Within DFT-r2SCAN, the Mg_Si-H_i complex in 4H-SiC (No. 186) (4H polytype, charge 0, C1 but nearly Cs symmetry, atom: the defect's H, with 1 C and 1 Mg as neighbours) is found to have a harmonic zero-point energy difference (H minus D) of 85 meV.
Within rev-vdW-DF2, the band of the bend of HfH bonded to five C, N and O (mixed with the torsion of OH bonded to Si; one mode per cell) at the reacting site after the step O-Hf(C5H5)(NMe2)2* → O-HfH(C5H5)(NMe2)* + MeN=CH2 (earlier: HfCp(NMe2)3 binds at O-H and loses NMe2 as HNMe2) on α-cristobalite SiO2(101) slab bearing 4.9 single silanols (≡Si-OH) per square nanometer of surface (1.6 nm² cell) (remark: not checked against measurements; the product may have lower forms) is found to have an IR intensity per cell from the dynamic dipole normal to the surface of 39 km/mol.
A C atom (in C6H6, which has no bond to the surface; bonded to H and 2 C; one of 6 alike) of reacted Mo(C6H6)2 (split into C6H6Mo (on O and Ru) and C6H6 (with no bond to the surface)) on Ru(0001), with a quarter layer of O in hcp hollows (2×2) (coverage 0.99 per nm²) was studied in r2SCAN ΔSCF on r2SCAN+rVV10 geometries (remark: its lab check passed, but had no case like this; other products may be lower; a charge-transfer final state, so the main line may lie higher), where its carbon 1s electron binding energy below the Fermi level after calibration against a single experimental peak equals 284.43 eV.
A Ga atom (bonded to 4 O; to 5 O without the defect; 2.42 Å from the defect) at an O vacancy (charge +2; the missing O was bonded to 3 Ga and 1 Zn; nearest metals Ga at 2.1 Å, Zn at 2.3 Å, Ga at 2.4 Å, Ga at 2.4 Å and Ga at 3.1 Å) in amorphous InGaZnO4 of low density (5.53 g/cm³) was studied in LAK on r2SCAN geometries (remark: such values missed their lab check; a learned potential made the glass), where its ⁷¹Ga QCC (C_Q) equals 12.9 MHz.
The reaction O-H* + MoO2Cl2 → O-MoO2Cl* + HCl at a full inhibitor layer of trichloro(propyl)silane (bound by Si(nPr)Cl3 + H* → SiC3H7Cl2* + HCl; 2.7 per nm²), less one molecule per cell, on a-Al2O3 with an OH site density of 7.2 sites/nm² (1.11 nm² cell) was studied in HSE06-D3(BJ)//r2SCAN+rVV10 (remark: not checked against measurements; one patch of a glass that a learned potential made; the slab has a lower form), where its ΔE_rxn (separated reactants → adsorbed products) equals -1.10 eV and its reaction energy from the separated reactants to the separated products equals -0.56 eV.
Si substituting for Co at the coincidence interface of B20 CoSi(001) with Ru(0001) (most stable site, one antisite atom per 0.96 nm², matched at 5:15 surface cells, rotated by 11.6°, Ru strained by 2.5% and -1.4%) was studied in DFT-r2SCAN (remark: an idealized interface, with no sites tried inside the Ru; the host has moments that may be an artifact; the interface was relaxed in a higher electronic state), where its distance from the Si antisite atom to the nearest Co atom equals 2.24 Å, its distance from the Si antisite atom to the nearest Ru atom equals 2.27 Å, its d_min(Si-Si) from the antisite atom equals 2.33 Å, its net Bader charge of the antisite Si equals 0.56 e and its Voronoi-partitioned volume per atom for the Si antisite atom equals 11.3 Å3.
Within HSE06 on r2SCAN+rVV10 geometries, lanthanum- and fluorine-doped Hf0.5Zr0.5O2 in the nonpolar Pbcn o-phase (6.25% of cation sites and 3.12% of anion sites, respectively) (stress-free, one quasi-random Hf15Zr15La2O62F2 cell) (remark: not checked against measurements) is found to have a calculated electronic band gap (counting any defect levels) of 6.2 eV.
Within PBE0-D3(BJ), the gas-phase reaction InBr3(NH3) → InBr3 + NH3 (remark: this method missed its lab check) is found to have a bond dissociation enthalpy, ΔH_298 of 110.7 kJ/mol and a reaction entropy change at 298 K, 1 bar of 132 J/(mol K).
the gas-phase reaction Bi(NHtBu)3 → Bi(NH2)(NHtBu)2 + Me2C=CH2 was studied in ωB97M-V//PBE0-D3(BJ) (remark: not checked against measurements), where its reaction enthalpy at 298 K equals 67.0 kJ/mol, its ΔGr at 298 K and 1 bar equals 8 kJ/mol, its ΔGr at 500 K and 1 bar equals -35 kJ/mol and its ΔGr at 700 K and 1 bar equals -78 kJ/mol.
Ni-substituted m-phase ZrO2 (P21/c) with a Ni cation fraction of 3.12% and a compensating O-vacancy fraction of 1.56% (stress-free, one quasi-random Zr31NiO63 cell) was studied in DFT (LDA) (remark: not checked against measurements), where its average high-frequency dielectric constant ε∞ equals 5.31.
Within DD-r2SCAN, Pd_Hf in baddeleyite-type HfO2 (net spin 0 μB at charge 0 and 1 μB at charge -1) is found to have a generalized coordinate change ΔQ, charge states 0/-1 of 2.21 amu^½ Å and a largest shift in atomic position between the relaxed 0 and -1 charge states of 0.23 Å.
Within r2SCAN+rVV10, gold adatom on free-standing single-layer 1T-ZrS2 (remark: depends on the cell's size; not checked against measurements) is found to have a binding energy of the free neutral atom to the sheet (positive if bound) of 1.74 eV.